Calculated properties

r2SCAN with HSE06 band edges predicts that substitutional Bi on the Al site in rhombohedral aluminium fluoride (remark: such peaks were too low in GaN) has an emission peak if radiative (electron capture at charge +1) of 6.59 eV.

r2SCAN with HSE06 band edges gives W replacing Be (W(Be)) in wurtzite beryllia (remark: an unsure finite-size correction; such peaks were too low in GaN) an emission peak if radiative (electron capture at charge +2) of 3.88 eV.